First-principles data

Ir4SiGe3 (space group R3) was studied in PBEsol, where its elastic constant C44 equals 70.94 GPa, its Poisson's ratio (Hill average) equals 0.375, its longitudinal speed of sound in a polycrystal equals 4.672 km/s, its transverse speed of sound in a polycrystal equals 2.091 km/s and its elastic Debye temperature equals 290.8 K.

indium telluride (In7Te10) (space group R32) ((11-20) biaxial strain, ε∥ = +2.4%, ε⊥ = 0) was studied in HSE06@PBE, where its theoretical band gap equals 1.7 eV.

MoReS4 (space group P-6m2) was studied in PBE+D3(BJ), where its lattice constant a equals 3.144 Å, its lattice constant c equals 11.94 Å, its density equals 6.671 g/cm³ and its mean distance to the nearest neighbour equals 2.398 Å.

the Pd-Zn-Al compound Pd3Zn3Al2 (space group Pmm2) (pressure: 9 GPa) was studied in PBE, where its longest distance from Pd to its first shell of neighbours equals 2.806 Å and its change in volume equals -6.062 %.

SnGeSeTe (space group R3m) ((11-20) biaxial strain, ε∥ = +1%, ε⊥ = 0) was studied in PBE0@PBE, where its theoretical smallest direct gap equals 1.165 eV.

AlGaBN3 (space group P3m1) (pressure: 3 GPa) was studied in PBE, where its lattice constant a equals 2.978 Å, its lattice constant c equals 14.62 Å, its density equals 4.426 g/cm³, its mean distance to the nearest neighbour equals 1.735 Å, its shortest distance from N to its first shell of neighbours equals 1.512 Å and its longest distance from N to its first shell of neighbours equals 1.952 Å.

HgBeS2 (space group P63mc) was studied in PBEsol, where its bulk modulus equals 70 GPa.

Within HSE03, HfVO4 (space group Pmc21) (+1% uniaxial strain along [001]) is found to have a net moment of 0.2 μB/atom.

BiAlSe3 (space group R-3c) was studied in PBEsol (remark: doubtful), where its density of states within about 0.2 eV of the Fermi level equals 0.125 states/eV per atom.

Within SCAN, TiVO4 (space group I-4m2) (started as F222) (remark: doubtful: it includes the strain energy of another functional's geometry) is found to have an energy relative to the I-4m2 structure of -0.03 meV/atom.

Within PBE, Zn3Si2GeN6 (space group P31m) (-0.8% strain applied along the [11-20] axis) is found to have an energy relative to the unstrained cell of 0.516 meV/atom and a uniaxial stress, positive in tension of -1.796 GPa.

sodium platinum antimonide (NaPt4Sb2) (space group R-3m) was studied in r2SCAN, where its volume equals 20 Å³/atom.

indium gallium sulfide (InGaS3) (space group C2/m) ((001) in-plane biaxial strain of +1%) was studied in r2SCAN (remark: doubtful), where its hole mass (harmonic mean over directions) equals 1.011 m_e.

Within SevenNet-l3i5 (machine-learned potential), SnGeC14 (space group P-4m2) is found to have an energy of formation of 1.0 eV/atom.

Within PBEsol, the Au-Ag-Cu-In compound Au3AgCuIn (space group P-6m2) (pressure: 2.5 GPa) is found to have a density of states within about 0.2 eV of the Fermi level of 0.282 states/eV per atom.

Within optB88-vdW, cobalt oxide (Co3O4) (space group Fd-3m) (pressure: 3 GPa) is found to have a theoretical band gap of 0.2 eV.

Within GFN1-xTB (tight binding), Sn5Ge5Si2 (space group Cm) (under +3.6% shear between [100] and [010]) is found to have an energy relative to the unstrained cell of 2.936 meV/atom and a shear stress of 0.961 GPa.

Within PBE+D3(BJ), As2Se3 (space group C2/m) (uniaxial [001] strain of +2%, laterally clamped) is found to have a mean distance to the nearest neighbour of 2.536 Å, a shortest distance from As to its first shell of neighbours of 2.461 Å and a longest distance from As to its first shell of neighbours of 2.792 Å.

Within LDA, copper lead tin telluride (Cu2PbSnTe5) (space group P3m1) is found to have an energy of formation of -0.1 eV/atom.

wurtzite InSb (space group P63mc) (-0.8% strain applied along the [1-100] axis) was studied in PBE, where its energy relative to the unstrained cell equals 0.496 meV/atom and its uniaxial stress, positive in tension equals -0.408 GPa.

hafnium zirconium nitride (HfZr3N4) (space group Cmmm) (under +2.25% shear between [100] and [001]) was studied in PET-OMat-S (machine-learned potential), where its energy relative to the unstrained cell equals 3.604 meV/atom and its shear stress equals 4.263 GPa.

Within PET-OMat-S (machine-learned potential), iridium platinum silicide (IrPtSi4) (space group P4/mmm) (under +4.5% shear between [100] and [001]) is found to have an energy relative to the unstrained cell of 1.933 meV/atom and a shear stress of 0.910 GPa.

Within PBE, InGa2AlP4 (space group Pm) is found to have a density of 3.791 g/cm³, a mean distance to the nearest neighbour of 2.404 Å, a lattice constant a of 6.878 Å, a lattice constant b of 3.972 Å, a lattice constant c of 6.888 Å and a β of the conventional cell of 109.4 °.

Within SevenNet-l3i5 (machine-learned potential), lutetium niobium oxide (LuNbO4) (space group Cmmm) is found to have a volume of 13 Å³/atom.

Within PET-OMat-S (machine-learned potential), the Co-Pt-Mn-Ni compound CoPtMnNi (space group P4mm) (remark: doubtful: it relaxed to a cell whose proportions differ from the given one's by over 8%) is found to have a bulk modulus of 179 GPa.

Within PBE, ytterbium rhenium manganese antimonide (YbReMnSb2) (space group P3m1) (-0.75% strain applied along the [0001] axis) is found to have a lattice constant a of 3.987 Å, a lattice constant c of 8.374 Å, a density of 9.476 g/cm³, a mean distance to the nearest neighbour of 2.737 Å, a shortest distance from Sb to its first shell of neighbours of 2.647 Å and a longest distance from Sb to its first shell of neighbours of 2.737 Å.

Within HSE06@PBE, GeSi5C6 (space group P3m1) (in the unit cell of SnSi5C6) is found to have a theoretical band gap of 2.6 eV.

cesium platinum carbide (Cs2PtC2) (space group P-3m1) was studied in AM05, where its mean electron mass equals 0.32 m_e.

wurtzite InAs (space group P63mc) (+1% biaxial strain in the (0001) plane) was studied in PBEsol, where its lowest optical phonon at the zone centre (negative if imaginary) equals 38.28 cm⁻¹.

Mg2TiSn3O10 (space group Cm) (+0.75% biaxial strain in the (001) plane) was studied in LDA, where its lattice constant a equals 10.21 Å, its lattice constant b equals 3.895 Å, its lattice constant c equals 10.04 Å, its density equals 5.095 g/cm³, its mean distance to the nearest neighbour equals 1.973 Å and its shortest distance from O to its first shell of neighbours equals 1.835 Å.

Within SevenNet-0+D3(BJ) (machine-learned potential), LiNbO3-type TiMgO3 is found to have a shear modulus (Hill average) of 71.16 GPa, a Young's modulus (Hill average) of 186.4 GPa, an elastic constant C11 of 283.4 GPa, an elastic constant C12 of 126.8 GPa, an elastic constant C13 of 100.9 GPa and an elastic constant C33 of 251.5 GPa.

BP (space group F-43m) (on the lattice of BAs) was studied in MACE-MPA-0 (machine-learned potential), where its longitudinal speed of sound in a polycrystal equals 8.869 km/s, its transverse speed of sound in a polycrystal equals 5.540 km/s and its elastic Debye temperature equals 756.1 K. In the lab, unstrained BP (sphalerite, F-43m) shows a Debye temperature of 980 K (approximate, low-temperature form).